formula & space group & case & theory & result \\
\hline
zincblende InP & - & +3% (001) biaxial strain, out-of-plane dimension fixed & CHGNet 0.3.0 (machine-learned potential) & energy relative to the unstrained structure 14.02 meV atom⁻¹; direction-averaged in-plane stress σ_ip (positive for tension) 2.574 GPa \\
GaVC2 & P3m1, No. 156 & +1.5% uniaxial deformation along [0001] & SevenNet-l3i5 (machine-learned potential) & energy relative to the unstrained structure 0.616 meV atom⁻¹; axial stress under uniaxial loading (tensile positive) 1.126 GPa \\
Ca3PSb & Pmm2, No. 25 & (010) in-plane biaxial strain of -1.5% & PBEsol & energy relative to the unstrained structure 2.543 meV atom⁻¹; direction-averaged in-plane stress σ_ip (positive for tension) -0.775 GPa \\
rutile VO2 & P42/mnm & -2.4% uniaxial strain along [001] & MACE-MPA-0 (machine-learned potential) & energy relative to the unstrained structure 3.649 meV atom⁻¹; axial stress under uniaxial loading (tensile positive) -4.296 GPa \\
Pb3SSe2 & C2/m, No. 12 & (001) in-plane biaxial strain of +1.2% & r²SCAN+rVV10 & energy relative to the unstrained structure 1.939 meV atom⁻¹; direction-averaged in-plane stress σ_ip (positive for tension) 0.906 GPa \\
Fe3Co2Pd5 & C2/m, No. 12 & (100) in-plane biaxial strain of +0.8% & EAM (force field) & energy relative to the unstrained structure 1.575 meV atom⁻¹; direction-averaged in-plane stress σ_ip (positive for tension) 2.368 GPa \\
Ta2O5 & Pmm2, No. 25 & +0.8% uniaxial deformation along [010] & PET-OMat-S+D3(BJ) (machine-learned potential) & energy relative to the unstrained structure 0.509 meV atom⁻¹; axial stress under uniaxial loading (tensile positive) 1.608 GPa \\
LiHS & Ama2 & +6.75% shear strain between [001] and [010] & PBEsol & energy relative to the unstrained structure 4.852 meV atom⁻¹; shear stress 1.521 GPa \\
Cs2LiLaCl6 & P4/mmm & -1% biaxial strain in the (001) plane & PBE & energy relative to the unstrained structure 1.348 meV atom⁻¹; direction-averaged in-plane stress σ_ip (positive for tension) -0.379 GPa \\
In3GaSe4 & Cm, No. 8 & +3.6% uniaxial deformation along [010] & PET-OMat-S+D3(BJ) (machine-learned potential) & energy relative to the unstrained structure 6.017 meV atom⁻¹; axial stress under uniaxial loading (tensile positive) 1.862 GPa \\
Bi8Te9 & R-3m, No. 166 & +2.25% uniaxial deformation along [11-20] & PET-MAD-S 1.6+D3(BJ) (machine-learned potential) & energy relative to the unstrained structure 1.781 meV atom⁻¹; axial stress under uniaxial loading (tensile positive) 0.702 GPa \\
InVO3 & R3c, No. 161 & uniaxial [0001] strain of -3.6%, laterally clamped & PET-OMat-S (machine-learned potential) & energy relative to the unstrained structure 10.59 meV atom⁻¹; axial stress under uniaxial loading (tensile positive) -7.930 GPa \\
PbTe & P63/mmc & -3% biaxial strain in the (0001) plane & CHGNet 0.3.0 (machine-learned potential) & energy relative to the unstrained structure 7.272 meV atom⁻¹; direction-averaged in-plane stress σ_ip (positive for tension) -1.056 GPa \\
Cd3HgTe4 & Cm, No. 8 & (010) in-plane biaxial strain of -1% & PBEsol & energy relative to the unstrained structure 1.438 meV atom⁻¹; direction-averaged in-plane stress σ_ip (positive for tension) -0.599 GPa \\
MgGeN2 & P3m1, No. 156 & (0001) in-plane biaxial strain of -2.25% & PBE+D3(BJ) & energy relative to the unstrained structure 12.95 meV atom⁻¹; direction-averaged in-plane stress σ_ip (positive for tension) -7.809 GPa \\
Ga2NAs & P3m1, No. 156 & +3% shear, axes [11-20] and [1-100] & MACE-MPA-0 (machine-learned potential) & energy relative to the unstrained structure 1.443 meV atom⁻¹; shear stress 0.889 GPa \\